Simulation summary

With HSE06, we obtain for interstitial H near the Ge(001)/HfO2 interface (0.2 Å into the Ge from interface 1, the upper (001) face of Ge against HfO2, bonded to 1 O at charge +1, bonded to 1 O at charge -1) (remark: one site in one model; its rebonding leaves an atom further out short of a bond; this method missed its lab check) a 73Ge isotropic hyperfine interaction at the main spin-bearing atom, charge state 0 of -210.1 MHz.